First-principles data

- wurtzite CdSe (P63mc), Te on Se's site: DD-RSH-CAM (remark: a charge may not be stable; a further charge may be stable) upper limit of the stable charge-state range 2 e, lower end of the stable charge-state range 0.00 e